| Compound | System | Method | Remark | Electronic reaction energy [eV] | Reaction free energy with each gas at 1 bar (200 °C) [eV] | Reaction free energy with each gas at 1 bar (300 °C) [eV] | Reaction free energy with each gas at 1 bar (400 °C) [eV] |
|---|---|---|---|---|---|---|---|
| reaction Co(iPr-amd)2(g) + 8 O3(g) → Co(s) + 12 CO2(g) + 4 HCN(g) + 15 H2(g) | iPr-amd: N,N'-diisopropylacetamidinate | optB88-vdW//rev-vdW-DF2 | this method missed its lab check, putting depositions too far uphill | -48.19 | -65.05 | -67.95 | -70.87 |
| the reaction Ru(acac)2(CO)2(g) + 11/6 SiH3Cl(g) → RuSi(s) + 1/6 SiHCl3(g) + 2 CH3CHO(g) + 4/3 CH3CCH(g) + 2/3 SiCl2(g) + 4 CO(g) + 3 H2(g) | acac: acetylacetonate | RPBE//rev-vdW-DF2 | this method missed its lab check, putting depositions too far uphill | 6.07 | -0.72 | -1.98 | -3.22 |
| reaction 3/2 HfSi(s) + SiH3Cl(g) → 5/4 HfSi2(s) + 1/4 HfCl4(g) + 3/2 H2(g) | - | r2SCAN+rVV10//rev-vdW-DF2 | this method missed its lab check, putting depositions too far uphill | -0.42 | -0.80 | -0.87 | -0.94 |
| reaction Ru(acac)2(CO)2(g) + 1/2 Si2H6(g) → Ru(s) + SiH3OC(CH3)(CHC(CH3)(O))(g) + 7/2 CHCOH(g) + 1/4 O2(g) | acac: acetylacetonate | optB88-vdW//rev-vdW-DF2 | this method missed its lab check, putting depositions too far uphill | 11.35 | 8.23 | 7.65 | 7.07 |
| reaction Rh(EtCp)(CO)2(g) + 0.4565 (CH3)3CNH2(g) → Rh(s) + 1.196 cyclo[C(CHCH3)CHCHCHCH](g) + 2 HCHO(g) + 0.4565 HCN(g) | - | RPBE//rev-vdW-DF2 | this method missed its lab check, putting depositions too far uphill | 3.41 | 1.51 | 1.18 | 0.84 |
| reaction Ir(CH2CHCHCH2)Cp(g) + 1/2 CH3CH(CH3)OH(g) → Ir(s) + CpH(g) + CH2CHCHCH2(g) + 1/2 CH3C(CH3)O(g) | - | RPBE//rev-vdW-DF2 | this method missed its lab check, putting depositions too far uphill | -0.35 | -1.38 | -1.57 | -1.76 |
| reaction 2 Ni(EtCp)2(g) + 54 Al(CH3)2Cl(g) → Ni2Al3(s) + 24 AlH(CH3)2(g) + 27 Al(CH3)Cl2(g) + 18 C2H2(g) + 25 CH3(g) | - | rev-vdW-DF2 | this method missed its lab check, putting depositions too far uphill | 102.96 | 70.44 | 65.05 | 59.58 |
| reaction Ni(Me-amd)2(g) + 8 H2O(g) → Ni(s) + 4 CO2(g) + 4 HCN(g) + 15 H2(g) | Me-amd: N,N'-dimethylacetamidinate | r2SCAN+rVV10//rev-vdW-DF2 | this method missed its lab check, putting depositions too far uphill | 11.95 | 0.67 | -1.04 | -2.78 |
| the reaction MoF6(g) + 6 SiH(CH3)3(g) → Mo(s) + 6 SiF(CH3)3(g) + 3 H2(g) | - | RPBE//rev-vdW-DF2 | this method missed its lab check, putting depositions too far uphill | -6.32 | -7.51 | -7.73 | -7.97 |
| reaction Ni(EtCp)2(g) + 2 SiH2Cl2(g) → NiSi2(s) + 2 cyclo[C(CHCH3)CHCHCHCH](g) + H2(g) + 4 HCl(g) | - | optB88-vdW//rev-vdW-DF2 | this method missed its lab check, putting depositions too far uphill | 3.55 | 0.69 | 0.17 | -0.35 |
| overall reaction ZrCl₄(g) + 2 Si₂H₆(g) = ZrSi₂(s) + 2 SiCl₂(g) + 6 H₂(g) | - | r2SCAN+rVV10//rev-vdW-DF2 | this method missed its lab check, putting depositions too far uphill | 3.32 | 0.38 | -0.17 | -0.72 |
| the reaction TiBr4(g) + 3 SiH3CH3(g) → TiSi(s) + 2 SiBr2(g) + 3 H2(g) + 3 CH4(g) | - | rev-vdW-DF2 | this method missed its lab check, putting depositions too far uphill | 1.96 | -0.30 | -0.76 | -1.22 |
| reaction Ti(CH3)2Cp2(g) + 2 SiH3N(CH3)2(g) → TiSi2(s) + 2 CpH(g) + 2 CH3NCH2(g) + 1/2 C2H4(g) + 3 H2(g) + CH4(g) | - | optB88-vdW//rev-vdW-DF2 | this method missed its lab check, putting depositions too far uphill | 3.08 | -0.80 | -1.52 | -2.23 |
| the reaction W(CH3)6(g) + 6 H2O(g) → W(s) + 6 CO(g) + 15 H2(g) | - | RPBE//rev-vdW-DF2 | this method missed its lab check, putting depositions too far uphill | 8.50 | -2.69 | -4.42 | -6.17 |
| reaction Ti(CH3CH(CH3)O)4(g) + NH3(g) → TiN(s) + 3 CH3C(CH3)O(g) + CH3CH2CH3(g) + 3/2 H2(g) + H2O(g) | - | rev-vdW-DF2 | this method missed its lab check, putting depositions too far uphill | 2.72 | -1.17 | -1.86 | -2.53 |
| reaction 10/3 ZrAl3(s) + ZrF4(g) → 13/3 ZrAl2(s) + 4/3 AlF3(s) | - | r2SCAN+rVV10//rev-vdW-DF2 | this method missed its lab check, putting depositions too far uphill | -3.92 | -2.67 | -2.43 | -2.20 |
| reaction 5 Mo((CH3)3CN)2(N(CH3)2)2(g) + 3 SiHCl3(g) → Mo5Si3(s) + 15/2 CH3C(CH2)CH3(g) + 10 CH3NCH2(g) + 10 HCN(g) + 12 H2(g) + 9 HCl(g) | - | RPBE//rev-vdW-DF2 | this method missed its lab check, putting depositions too far uphill | 31.17 | -2.36 | -8.27 | -14.20 |
| reaction 2 Co(tmeda)Cl2(g) + 13 AlH3(N(CH3)3)(g) → Co2Al9(s) + 4 AlCl(g) + 13 N(CH3)3(g) + 4 C2H4(g) + 4 HCN(g) + 51/2 H2(g) | tmeda: tetramethylethylenediamine | optB88-vdW//rev-vdW-DF2 | this method missed its lab check, putting depositions too far uphill | 11.87 | -13.51 | -18.15 | -22.83 |
| the reaction MoCl4(g) + 10 SiH2Cl2(g) → MoSi2(s) + 8 SiHCl3(g) + 6 H2(g) | - | rev-vdW-DF2 | this method missed its lab check, putting depositions too far uphill | -4.79 | -5.81 | -5.97 | -6.15 |
| the reaction TaH3Cp2(g) + 3 SiH2Cl2(g) → TaSi2(s) + SiCl2(g) + 5 C2H2(g) + 5/2 H2(g) + 4 HCl(g) | - | rev-vdW-DF2 | this method missed its lab check, putting depositions too far uphill | 14.42 | 7.77 | 6.53 | 5.27 |
| reaction 5 AlH3(N(CH3)3)(g) + ZrI4(g) → ZrAl3(s) + 2 AlHI2(g) + 5 N(CH3)3(g) + 13/2 H2(g) | - | r2SCAN+rVV10//rev-vdW-DF2 | this method missed its lab check, putting depositions too far uphill | 0.58 | -4.17 | -5.08 | -6.00 |
| reaction 1/2 Ni(s) + CH3CH2I(g) → 1/2 NiI2(s) + 3/4 C(s) + 5/4 CH4(g) | - | r2SCAN+rVV10//rev-vdW-DF2 | not checked against measurements | -1.40 | -1.42 | -1.42 | -1.42 |
| reaction Ru(CO)5(g) + 3/2 AlH(CH3)2(g) → RuAl(s) + 1/2 Al(CH3)3(g) + 5 CO(g) + 3/2 CH4(g) | - | rev-vdW-DF2 | this method missed its lab check, putting depositions too far uphill | 0.48 | -2.26 | -2.81 | -3.34 |
| reaction Co(CH2CHCH2)(CO)3(g) + 4 SiH3Cl(g) → CoSi2(s) + 2 SiCl2(g) + 3/2 C2H2(g) + 3 CO(g) + 7 H2(g) | - | r2SCAN+rVV10//rev-vdW-DF2 | this method missed its lab check, putting depositions too far uphill | 7.86 | 1.90 | 0.82 | -0.27 |